Calculated properties

Mo₂B₂TeSe₅ (space group P3m1) by r2SCAN+D4 → average electron effective mass 0.78 m0
NaBe₂(BO₃)F₂ (space group R3̄c) by r2SCAN+rVV10 → calculated minimum direct band gap 7.20 eV